DFT results

According to TASK on r2SCAN+rVV10 geometries, 2H-MoS2 (P63/mmc) with F on 1% of the S sites (3.7×10²⁰ cm⁻³) (bulk layered crystal, periodic array of neutral dopants, at the undoped r2SCAN+rVV10 lattice, site symmetry m, no spin-orbit coupling) (remark: not checked against measurements; another form is close in energy, and other methods may prefer it) has an energy of the conduction valley at K relative to the valley between Γ and K (undoped host) of -0.071 eV.